First-principles data

According to r²SCAN, MnFe3 [Imm2] has an avg. Bader vol. (Mn) of 12.4 Å^3 and an avg. Bader vol. (Fe) of 13.0 Å^3.
At the r2SCAN+U level, monoclinic CaNiCoO(PO4)2 [No. 6] shows an avg. Bader vol. (Ca) of 12.2 Å^3, an avg. Bader vol. (Ni) of 8.7 Å^3, an avg. Bader vol. (Co) of 7.5 Å^3, an avg. Bader vol. (P) of 2.8 Å^3 and an avg. Bader vol. (O) of 14.5 Å^3.
According to r2SCAN+rVV10, trigonal Hg3Cd3P2Cl6 [No. 164] has an avg. Bader vol. (Hg) of 26.1 Å^3, an avg. Bader vol. (Cd) of 19.0 Å^3, an avg. Bader vol. (P) of 23.1 Å^3 and an avg. Bader vol. (Cl) of 28.6 Å^3.
According to r²SCAN, hexagonal intermetallic LaZn2Al3 [No. 191] has an avg. Bader vol. (La) of 23.4 Å^3, an avg. Bader vol. (Zn) of 20.6 Å^3 and an avg. Bader vol. (Al) of 16.5 Å^3.
According to r²SCAN, tetragonal La2Ru4Ge3P [No. 99] has an avg. Bader vol. (La) of 21.0 Å^3, an avg. Bader vol. (Ru) of 18.2 Å^3, an avg. Bader vol. (Ge) of 17.2 Å^3 and an avg. Bader vol. (P) of 17.2 Å^3.
At the r2SCAN+U level, trigonal indium tungsten oxide In2WO4 [No. 164] shows an avg. Bader vol. (In) of 28.2 Å^3, an avg. Bader vol. (W) of 11.4 Å^3 and an avg. Bader vol. (O) of 16.9 Å^3.
At the r2SCAN+rVV10 level, monoclinic nickel manganese telluride Ni2MnTe6 [No. 12] shows an avg. Bader vol. (Ni) of 12.2 Å^3, an avg. Bader vol. (Mn) of 12.2 Å^3 and an avg. Bader vol. (Te) of 31.2 Å^3.
At the r2SCAN+rVV10 level, tetragonal La2MgN2I2 [No. 139] shows an avg. Bader vol. (La) of 20.9 Å^3, an avg. Bader vol. (Mg) of 5.1 Å^3, an avg. Bader vol. (N) of 15.9 Å^3 and an avg. Bader vol. (I) of 44.8 Å^3.
At the r²SCAN level, rhombohedral intermetallic MgAg3Al3 [No. 148] shows an avg. Bader vol. (Mg) of 6.3 Å^3, an avg. Bader vol. (Ag) of 27.8 Å^3 and an avg. Bader vol. (Al) of 14.2 Å^3.
According to r2SCAN+rVV10, monoclinic lanthanum yttrium arsenide LaY4As5 [No. 12] has an avg. Bader vol. (La) of 21.7 Å^3, an avg. Bader vol. (Y) of 15.8 Å^3 and an avg. Bader vol. (As) of 33.9 Å^3.
According to r²SCAN, TiNbV [P4/nmm] has an avg. Bader vol. (Ti) of 12.9 Å^3, an avg. Bader vol. (Nb) of 20.4 Å^3 and an avg. Bader vol. (V) of 16.5 Å^3.
At the r2SCAN+rVV10 level, monoclinic sodium silver osmium bromide NaAg2OsBr8 [No. 10] shows an avg. Bader vol. (Na) of 9.3 Å^3, an avg. Bader vol. (Ag) of 19.5 Å^3, an avg. Bader vol. (Os) of 15.2 Å^3 and an avg. Bader vol. (Br) of 32.8 Å^3.